Computed values

r2SCAN+rVV10 predicts that wurtzite Al0.75Sc0.25N with Zn on 12.5% of the cation sites and compensating vacancies on 4.17% of the N sites (stress-free, one quasi-random Al30Sc12Zn6N46 cell) has a ρ of 3.594 g/cm³, an effective polar phonon frequency perpendicular to the c axis of 584 cm-1 and an effective polar phonon frequency along c of 461 cm-1. r2SCAN predicts that H interstitial in 1:3:2 (In:Ga:Zn) amorphous In-Ga-Zn oxide (mean across sites) (remark: a learned potential made the glass; not checked against measurements; leaves out levels buried in the valence band, so may be too shallow; some of its traps are shallow in r2SCAN, and may ionise in a larger cell) has a filled Kohn-Sham defect level relative to the conduction band minimum (charge -1, as a hydroxyl beside two trapped electrons) of -0.62 eV. r2SCAN on r2SCAN+rVV10 geometries predicts that a free-standing (100) film of 6 cation layers cut from brookite (Pbca) TiO2 (indexed on a 9.2 × 5.4 × 5.1 Å cell, with 1 × (O replaced by NH) on each face per 28 Å² cell) (remark: not checked against measurements; sensitive to the arrangement of H) has a size of the vacuum-level shift from one face to the other of 0.01 eV. rev-vdW-DF2 predicts that the reaction Ti(N(CH3)2)2Cp(NH)* → Ti(N(CH3)2)2CpN* + H* on N/Ti-terminated TiN(100) (remark: this method puts whole depositions too far uphill) has a reaction energy for separately adsorbed reactants and products of 0.83 eV. rev-vdW-DF2 gives CHNH<sub>2</sub>* → NH<sub>2</sub>* + CH* on W(110) (remark: this method missed its lab check) an intrinsic activation energy of the surface step, from the adsorbed reactant of 0.48 eV. TASK gives a twofold-coordinated N with a dangling bond (bonded to two Si) near the Si<sub>3</sub>N<sub>4</sub>/Si(001) interface (0.7 angstroms inside the silicon from interface 1) (remark: one site in one model; one charge is only metastable; the same calculation in HSE06 failed its lab check) an ε(+1/-1) − E<sub>VBM</sub>, Si of -0.43 eV. CCSD(T)//ωB97X-D3(BJ) gives dissociative electron attachment to gas-phase SiH yielding H⁻ and Si (remark: not checked against measurements) a thermodynamic threshold energy at 0 K of 2.33 eV. rev-vdW-DF2 predicts that Al(acac)(CH3)2 adsorbed on Ru(10-15) (acac: acetylacetonate) (remark: this method missed its lab check; some starts fell apart, so it may be short-lived) has a chemisorption or physisorption energy (negative if bound) of -2.89 eV and a ΔE<sub>f</sub> [Al(s), CH<sub>4</sub>(g), H<sub>2</sub>O(g), H<sub>2</sub>(g) reference] of 1.78 eV. HISS + transition-state theory with r2SCAN prefactors gives oxygen vacancy in amorphous mixed In–Zn oxide, metal ratio In:Zn = 1:5 (N = 150 atoms, sample 5) (remark: a learned potential made the glass; not checked against measurements; the highest saddle's energy is only estimated) a log10 D (cm²/s) at 100 °C, q = +2 of -21.2, a log10 D (cm²/s) at 200 °C, q = +2 of -16.9, a log10 D (cm²/s) at 300 °C, q = +2 of -14.1 and a log10 D (cm²/s) at 400 °C, q = +2 of -12.1. RPBE//r2SCAN+rVV10 predicts that the reaction ZnCl* + F* + SiCl4(g) → ZnCl2* + SiFCl3(g) at a top Zn atom (originally bonded to 5 F) on ZnF<sub>2</sub>(110) surface (surface unit cell of 1.65 nm²) (remark: not checked against measurements; a state may be metastable) has a reaction energy of the ligand's uptake of -0.43 eV. optB88-vdW//rev-vdW-DF2 gives cyclo[C(CH)CHCHCHCH] adsorbed on Si-terminated PtSi(011) (axes b < a < c) (remark: the same calculation in rev-vdW-DF2 missed its lab check) a reaction energy of formation from gaseous CH<sub>4</sub> and gaseous H<sub>2</sub> of 6.21 eV. rev-vdW-DF2 gives Ni(C<sub>2</sub>H<sub>5</sub>)Cl* on Ni(111) (remark: this method missed its lab check) a ΔE<sub>f</sub> [Ni(s), CH<sub>4</sub>(g), HCl(g), H<sub>2</sub>(g) reference] of 0.53 eV. r2SCAN+rVV10 gives Al,Ta co-doped antipolar orthorhombic Pbca Hf<sub>0.5</sub>Zr<sub>0.5</sub>O<sub>2</sub> with 12.5% Al and 12.5% Ta on the cation sites (zero external stress, random alloy modelled by one Hf<sub>12</sub>Zr<sub>12</sub>Al<sub>4</sub>Ta<sub>4</sub>O<sub>64</sub> SQS) an average Bader charge per Al atom of 2.60 e, an average Bader charge per Hf atom of 2.73 e, an average Bader charge per Zr atom of 2.69 e, an average Bader charge per Ta atom of 3.03 e and an average Bader charge per O atom of -1.37 e. r2SCAN predicts that V_O + 2 F near the amorphous SiO<sub>2</sub>/amorphous InGaZnO<sub>4</sub> interface, model 2 (2.3 Å deep in a-InGaZnO<sub>4</sub>, measured from interface 1) (remark: one site in one model; includes a wider rearrangement of the stack; not checked against measurements) has an E<sub>B</sub> (positive = exothermic binding) from 2 atomic F, same charge 0 on both sides of the reaction of 10.44 eV. r2SCAN ΔSCF gives B at a substitutional site adjacent to an interstitial Li atom (B<sub>Si</sub>–Li<sub>i</sub>) in diamond cubic Si (charge 0, atom: Si with 1 B at 2.13 Å, 3 Si at 2.37 to 2.44 Å and 1 Li at 2.55 Å, 2.1 Å from the defect) (remark: such values missed their lab check; one k-point can split like atoms by about 0.3 eV; the frozen core may make Si's shifts 10 to 20% too large) a Si 2p core-level shift relative to the perfect crystal of 0.12 eV, an initial-state Si 2p binding-energy shift with respect to the pristine crystal of 0.12 eV and a screening contribution to the Si 2p binding-energy shift with respect to the pristine crystal of 0.00 eV. HSE06-D3(BJ)//r2SCAN+rVV10 gives an inhibitor layer of methoxytrimethylsilane (bound by SiMe3(OMe) + H* → SiC3H9* + CH4O) on methylated a-SiO<sub>2</sub> slab modeling SiOCH, bearing 2.8 Si-CH<sub>3</sub> groups and 1.4 OH groups per nm² (1.45 nm² surface unit cell) (remark: r2SCAN+rVV10 missed its lab check on layers' densities and losses; another form might fill its gaps; one patch of a glass that a learned potential made; the slab may have a lower form; this layer may not form) a θ<sub>sat</sub>, until sites run out or further molecules gain over 0.5 eV less than the first of 0.7 molecules per nm².